DFT results

RPBE//rev-vdW-DF2 gives the elementary step SiClF2* → SiClF* + F* at the Si/Ti-terminated (0001) surface of Ti5Si3 (remark: the program warned about an electronic state; no saddle was found on the path) an E_a along the proposed path (from the adsorbed reactant) of 0.49 eV.